DFT results

## free-standing ($\bar{1}$11) slab of monoclinic (P21/c) HfO$_2$ with 5 cation layers, 1 × (O → 2 Cl) per face per cell, cell area 44 Å²
r2SCAN+rVV10 results
remark: not checked against measurements
surface energy (mean of both faces, relative to the crystal and free HCl and H2O at 0 K): 0.7 J/m2
energy relative to the bulk monoclinic (P21/c) phase and free HCl and H2O at 0 K: 185.1 meV per cation
energy change from the bare film (per O replaced by 2 Cl, taking up HCl and giving off H2O, negative if favorable): -2.240 eV
magnitude of the difference between its faces' vacuum levels: 0.00 eV
change in ionisation energy from the bare film (from the bulk band edge, mean of both faces): 0.77 eV

## vacuum-separated Hf$_{0.5}$Zr$_{0.5}$O$_2$ (100) slab containing 6 cation planes and constructed from the nonpolar orthorhombic structure (space group Pbcn), bare slab biaxially strained by +3%, Hf and Zr on alternating cation planes, indices based on a 4.9 × 5.7 × 5.2 Å unit cell
r2SCAN on r2SCAN+rVV10 geometries results
remark: not checked against measurements
surface energy (mean of both faces, relative to the equally strained crystal): 1.8 J/m2
energy relative to the bulk monoclinic (P21/c) phase without strain: 707.1 meV per cation
energy of the equally strained crystal that it was cut from relative to the bulk monoclinic (P21/c) phase without strain: 130.6 meV per cation
magnitude of the difference between its faces' vacuum levels: 0.00 eV

## Co1 Si1 (P2$_1$3, cubic), (2 0 1) slab, outer planes as cut: Si/Si/Si/Si at depths of 0.0/0.3/0.6/0.9 Å
RPBE//rev-vdW-DF2 results
remark: not checked against measurements
surface energy (at mid-range chemical potentials): 2.0 J/m2

## a free-standing (112) film of 8 cation layers cut from tetragonal (P42/nmc) ZrO2, indexed on a 3.6 × 3.6 × 5.2 Å cell, with 2 × (O replaced by 2 F) on each face per 37 Å² cell
one-shot HSE06 on r2SCAN+rVV10 orbitals and geometries results
remark: not checked against measurements
surface energy (mean of both faces, relative to the crystal and free HF and H2O at 0 K): -0.7 J/m2
energy relative to the bulk monoclinic (P21/c) phase and free HF and H2O at 0 K: -92.4 meV per cation
energy of the crystal that it was cut from relative to the bulk monoclinic (P21/c) phase: 96.6 meV per cation
energy change from the bare film (per O replaced by 2 F, taking up HF and giving off H2O, negative if favorable): -2.609 eV
change in ionisation energy from the bare film (from the bulk band edge, mean of both faces): 3.19 eV

## ScSi (Cmcm), (110) surface, outer planes as cut: Sc/Si/Si/Sc at depths of 0.0/1.0/1.6/2.7 Å, axes: 4.0 × 9.9 × 3.7 Å
optB88-vdW//rev-vdW-DF2 results
remark: not checked against measurements
surface energy: 1.9 J/m2

## RhSi (Pnma), (101) surface, outer planes as cut: Rh2/Si/Si/Si at depths of 0.0/0.2/0.7/1.8 Å, axes: 5.6 × 3.1 × 6.4 Å
r2SCAN+rVV10//rev-vdW-DF2 results
remark: not checked against measurements
surface energy: 2.5 J/m2

## freestanding (210) film of orthorhombic TiO$_2$ (brookite, space group Pbca) with a thickness of 4 cation layers, pristine surface, indexed using lattice parameters 9.2, 5.4 and 5.1 Å
LDA on r2SCAN+rVV10 geometries results
remark: not checked against measurements
surface energy (mean of both faces): 1.0 J/m2
magnitude of the difference between its faces' vacuum levels: 0.00 eV

## Al5 W1 (P6$_3$22, hexagonal), (10$\bar{1}$0) slab, outer planes as cut: Al3W/Al3W/Al4/AlW at depths of 0.0/1.4/2.8/4.2 Å
optB88-vdW//rev-vdW-DF2 results
remark: not checked against measurements
surface energy (at mid-range chemical potentials): 1.9 J/m2

## Ir (Fm$\bar{3}$m, cubic), (4 0 1) slab, stepped surface with (100) terraces, unreconstructed
r2SCAN+rVV10 on rescaled PBEsol geometries results
remark: not checked against measurements
surface energy: 3.7 J/m2

## unsupported 4-cation-layer slab model of the rutile (P42/mnm) GeO$_2$ (110) surface, clean film held at +2% biaxial lattice strain
r2SCAN on r2SCAN+rVV10 geometries results
remark: not checked against measurements
surface energy (mean of both faces, relative to the equally strained crystal): 1.2 J/m2
energy relative to the bulk rutile (P42/mnm) phase without strain: 377.8 meV per cation
energy of the equally strained crystal that it was cut from relative to the bulk rutile (P42/mnm) phase without strain: 37.5 meV per cation
magnitude of the difference between its faces' vacuum levels: 0.00 eV

## unsupported 6-cation-layer slab model of the rutile (P42/mnm) SnO$_2$ (100) surface, 2×1 cell, with 1 × (O replaced by 2 F) on each face per 30 Å² cell
r2SCAN+rVV10 results
remark: not checked against measurements
surface energy (mean of both faces, relative to the crystal and free HF and H2O at 0 K): 0.9 J/m2
energy relative to the bulk rutile (P42/mnm) phase and free HF and H2O at 0 K: 269.5 meV per cation
energy change from the bare film (per O replaced by 2 F, taking up HF and giving off H2O, negative if favorable): -1.574 eV
magnitude of the difference between its faces' vacuum levels: 0.00 eV
change in ionisation energy from the bare film (from the bulk band edge, mean of both faces): 0.74 eV

## a free-standing (01-12) film of 8 cation layers cut from α (corundum, R-3c) Al2O3, indexed on a 4.8 × 4.8 × 13.0 Å cell, with 2 H2O taken up on each face per 24 Å² cell
PBEsol on r2SCAN+rVV10 geometries results
remark: the same calculation in r2SCAN+rVV10 missed its lab check
surface energy (mean of both faces, relative to the crystal and free H2O at 0 K): -0.4 J/m2
energy change from the bare film (per H2O taken up, negative if favorable): -1.726 eV

## Ni2 Si1 (Pnma, orthorhombic), (1 0 1) slab, outer planes as cut: Si/Ni/Ni/Ni at depths of 0.0/0.3/0.6/0.7 Å, axes: 5.0 × 3.7 × 7.0 Å
rev-vdW-DF2 results
remark: not checked against measurements
surface energy: 2.1 J/m2

## Al1 Ru1 (Pm$\bar{3}$m, cubic), (2 0 1) slab, unreconstructed, vicinal to Al-ended (100), lowest-energy edge termination in PBEsol at midway chemical potentials, whose least coordinated atom is Al with 6 neighbours, with 0.5 more Al atoms per period than the crystal and its terraces would have
PBEsol results
remark: not checked against measurements
surface energy (chemical potentials midway between the pure elements' limits): 2.0 J/m2

## a free-standing (0001) film of 10 cation layers cut from wurtzite (P63mc) AlN, 2×2 cell, with 3 × (OH⁻ added on the positive face and H⁺ added on the negative face) per 33 Å² cell
r2SCAN+rVV10 results
remark: not checked against measurements
surface energy (mean of both faces, relative to the crystal and free H2O at 0 K): 0.0 J/m2
energy relative to the bulk wurtzite (P63mc) phase and free H2O at 0 K: -1.9 meV per cation
energy change from the bare film (per pair of charges put on the faces, taking up H2O, negative if favorable): -5.779 eV